| Crystal | System | Functional | Remark | A_iso(¹³⁹La) [MHz] | Lanthanum-139 axial hyperfine parameter b (with A∥ = a + 2b) [MHz] |
|---|---|---|---|---|---|
| hexagonal lanthanum sesquioxide | complex of the O self-interstitial and Al replacing La, charge +1, spin 1/2, about C1 symmetry, nucleus: La with 7 O at 2.34 to 2.82 Å, 5.02 Å from the atom with the most spin | r2SCAN on HSE06 geometries | the isotropic part lacks core polarization | 14.1 | 2.37 |